First-principles data

SrNi2Ge2 (I4/mmm); r2SCAN; formation energy -0.52 eV per atom
copper zinc aluminum selenide CuZn2AlSe4 (I-4, no. 82); r2SCAN+rVV10; formation energy -0.78 eV per atom
nickel chromium telluride NiCrTe4 (C2/m, no. 12); r2SCAN+rVV10; formation energy -0.28 eV per atom
Bi2OTe2 (P4/nmm, no. 129); HSE06+D3; formation energy -0.47 eV per atom
potassium palladium phosphide K3Pd3P2 (R-3m, no. 166); r2SCAN; formation energy -0.51 eV per atom
MgMoN2 (P63/mmc); r2SCAN; formation energy -1.07 eV per atom
intermetallic TiNbOs (Cmcm, no. 63); r2SCAN; formation energy -0.53 eV per atom
intermetallic Tb2MgPd2 (P4/mbm, no. 127); BEEF-vdW; formation energy -0.76 eV per atom
tetragonal cerium dicarbide; r2SCAN+rVV10; formation energy -0.31 eV per atom [lab value: formation enthalpy = -97.1 kJ/mol (tetragonal, 298 K)]
barium cobalt rhodium oxide Ba3Co8Rh2O17 (R-3m, no. 166); r2SCAN; formation energy -1.59 eV per atom
lead tin telluride PbSnTe2 (P4/mmm, no. 123); r2SCAN; formation energy -0.38 eV per atom
intermetallic Li10BaMg2 (Fmmm, no. 69); r2SCAN+rVV10; formation energy 0.01 eV per atom